low-density amorphous InGaZnO4 (4.75 g/cm³), Zn atom (bonded to 4 O at 1.87 to 2.10 Å), defect-free, melt-quenched sample 3
functional: LAK on r2SCAN geometries
remark: such values missed their lab check; a learned potential made the glass
electric quadrupole interaction constant C_Q(⁶⁷Zn): -32.0 MHz